First-principles data

Calculations on O2 on a Ru(0001)-supported Pd monolayer precovered with 1/4 ML of oxygen with r2SCAN (VASP, free layers: 2, k points: 12, layers: 5) yield a O2 dissociation barrier of 1.05 eV, a O2 dissociative adsorption energy of -0.13 eV and a work function before O2 arrives of 5.94 eV.
Calculations on a (10-15) GB in Ru with S inserted in interstice 1 with LDA (Quantum ESPRESSO, on a learned potential's structure, mesh ang: 32) yield a segregation energy per defect of -2.08 eV and a boundary energy of 1.08 J/m².
With HSE06 + SOC, we obtain for interstitial carbon occupying a film void with no near neighbours (site 1) in model 4 of the amorphous Ti0.33Si0.67-on-silicon contact a segregation energy from the bulk of 0.76 eV and a shift of the electron barrier of -0.095 eV.
Calculations on oxygen adsorbed on a single atomic layer of iron on copper (111) with the mean of r2SCAN and BEEF-vdW yield a O adsorption energy at 1/4 ML of -3.27 eV, a O adsorption energy from 1/4 to 1/2 ML of -2.41 eV, a O adsorption energy from 1/2 to 1 ML of -1.58 eV, a upright O vibration at 1/4 ML of 498 cm⁻¹ and an energy of swapping the top two layers under oxygen of 0.72 eV/atom.
Calculations on O2 on 1/4 ML O/Pt(111) under +2% lattice strain with HSE06 (VASP) yield a O2 dissociation barrier of 0.97 eV, a O2 dissociative adsorption energy of -1.30 eV and a work function before O2 arrives of 6.16 eV.
With r2SCAN (VASP), we obtain for O2 on V(110), with oxygen at 1/2 ML a O2 dissociation barrier of 0.00 eV, a O2 dissociative adsorption energy of -8.68 eV and a work function before O2 arrives of 5.29 eV.
With HSE06, we obtain for O hopping along O-V(for Si³⁺)-CH2(for O) in amorphous SiO2 with an oxygen vacancy (around 110: Si-O-Si 148° and 155°) a migration barrier of 0.31 eV.
With CCSD(T) at the basis limit, we obtain for the pathway for AlF insertion into the H3Si-SiH2OH bond an insertion barrier of 124.90 kJ/mol, a reaction energy of -48.55 kJ/mol and a singlet-triplet gap of the attacker of 321.59 kJ/mol.
With HSE06 (VASP, free layers: 2, k points: 12, layers: 4), we obtain for O adsorbed on an Os/Ir/Os(0001) sandwich structure strained by +2% a O adsorption energy from 1/2 to 1 ML of -1.63 eV.
With the mean of r2SCAN and BEEF-vdW, we obtain for O/Sc/Sc/Hf(0001) a O adsorption energy at 1/4 ML of -6.29 eV, a O adsorption energy from 1/4 to 1/2 ML of -6.29 eV and an energy of swapping the top two layers under oxygen of 0.00 eV/atom.
With ωB97M-V (PySCF, def2-TZVPD), we obtain for the insertion of SiCl2 into H3Si-NH2 a reaction energy of -151.11 kJ/mol.
Calculations on the As jump along Si(0)-Si(2+)-O in model A of the SiO2/Si(110) interface (entry 40, Si-Si bond length 2.33 Å, Si-O-Si bond angle 145°) at an applied strain of -1.2% with HSE06 yield an energy change in the hop of -1.14 eV.
With HSE06 (CP2K, on relaxed structures, auxiliary basis: admm-tz2p, force limit: 0.02), we obtain for Si hopping along CH2(for O)-Si⁴⁺-O at a Si(001)/SiO2 interface, model A (around 7: Si-O-Si 131° and 134°) a migration barrier of 0.88 eV.
With r2SCAN (our DFT code, on a learned potential's structure, cutoff ev: 600, mesh ang: 56), we obtain for the second structural variant of the Σ5(310) copper grain boundary with carbon occupying interstice 2 a segregation energy per defect of -0.2 eV.
Calculations on oxygen on the (111) face of rhodium after a 30-langmuir dose of O2 at 400 K with kinetic Monte Carlo on r2SCAN (VASP) yield an oxygen coverage of 0.38 ML.
Calculations on the Cu Σ13(320) GB with interstitial O at site 3 with LDA (SIESTA, on a learned potential's structure, single-ζ) yield a specific resistance of 0.712 fΩ m².
With r2SCAN (our DFT code, on a learned potential's structure, cutoff ev: 650, mesh ang: 32), we obtain for a Σ3 (110) twist grain boundary in Mo with O at interstitial site 1 a segregation energy per defect of -1.54 eV.
Calculations on O adsorbed on a Rh/Ir/Rh(111) sandwich structure strained by +1% with r2SCAN (our DFT code, free layers: 2, k points: 12, layers: 4) yield a O adsorption energy from 1/2 to 1 ML of -0.97 eV.
With r2SCAN (VASP, on a learned potential's structure, coarse mesh), we obtain for a Σ7 twist (0001) grain boundary in Ru with O in hole 1 and P for its roomy atom a segregation energy per defect of -1.39 eV and a boundary energy of 0.24 J/m².
Calculations on Sb for Si in plane 1 (site 2, with 2 Mo and 3 Si as neighbours) at a contact of amorphous Mo0.33Si0.67 on Si, sample 1 with r2SCAN (VASP, unrelaxed, k points: 4, spin orbit: False) yield a segregation energy from the bulk of -0.55 eV and a shift of the electron barrier of -0.097 eV.
Calculations on the insertion of AlF into ClH2Si-F with CCSD(T) (Psi4, jul-cc-pV(D+d)Z) yield an insertion barrier of 83.78 kJ/mol.
With r2SCAN (VASP, relaxed, k points: 4), we obtain for P for Ge in the film (site 6, with 7 Ti, 1 Ge and 1 Si as neighbours) at a contact of amorphous Ti0.50(Si,Ge)0.50 on Si0.5Ge0.5, sample 4 a segregation energy from the bulk of -1.31 eV, a shift of the electron barrier of 0.06 eV and a volume added by the dopant of -0.0923 Å³.
With HSE06, we obtain for Si migration along the Si⁰–C–O path, with C substituting for Si¹⁺, at the Si(110)/SiO2 interface under +1.0% strain (model G, entry 55, Si–Si distance 2.34 Å, Si–O–Si angle 150°) a formation energy relative to the atom in crystalline Si of 2.73 eV and an energy change in the hop of -2.45 eV.
Calculations on a (20-21) grain boundary in Ru with O in hole 1 with r2SCAN (our DFT code, on a learned potential's structure, mesh ang: 28, transmission mesh ang: 180) yield a specific resistance of 0.794 fΩ m².
Calculations on a Σ3(112) grain boundary in Mo with S for its roomy atom, in a 2-fold cell with r2SCAN (VASP, on a learned potential's structure, cutoff ev: 450, mesh ang: 32, semicore: True) yield a segregation energy per defect of -0.91 eV.
With r²SCAN, we obtain for a Σ19(116) GB in Mo an excess volume of 0.320 Å and a specific resistance of 0.824 fΩ m².
Calculations on the Mo Σ5(210) GB with interstitial O (site 1), interstitial S (site 2) and a vacancy (expanded site) in a 2× supercell with HSE06 (our DFT code, on a learned potential's structure, coarse mesh) yield a segregation energy per defect of -2.31 eV.
With HSE06 (VASP, on relaxed structures, force limit: 0.02, mesh: 3), we obtain for Si migration along the Si⁰–Si³⁺–O path at the Si(110)/SiO2 interface under -3.0% strain (model G, entry 28, Si–Si distance 2.37 Å, Si–O–Si angle 144°) a formation energy relative to the atom in crystalline Si of 3.47 eV.
With HSE06 (VASP, on a learned potential's structure, cutoff ev: 600, fock grid: Normal, mesh: 3), we obtain for sulfur diffusion along the Si²⁺-O-Si³⁺ bridge (site 12, bond angle 135°) in model A of the SiO2/Si(111) interface an energy change in the hop of 0.240 eV.
With r2SCAN (VASP, unrelaxed, k points: 4), we obtain for a substitutional aluminum impurity at the a-Ti0.50(Si,Ge)0.50-on-Si0.5Ge0.5 contact (sample 3, atomic plane 2, Si site 2, first shell of 2 Ge and 2 Si) a segregation energy from the bulk of -0.38 eV and a shift of the electron barrier of 0.330 eV.
Calculations on oxygen on the (0001) face of ruthenium after a 100-langmuir dose of O2 at 300 K with kinetic Monte Carlo on the mean of r2SCAN and BEEF-vdW yield an oxygen coverage of 0.75 ML.
Calculations on the Sb diffusion jump across site 19 along the 143° Si3+–O–Si4+ linkage in model A of the (110) Si/SiO2 interface at a strain of -1.2% with r2SCAN (VASP, relaxed, cutoff ev: 600, force limit: 0.02, mesh: 3) yield a migration barrier of 0.21 eV.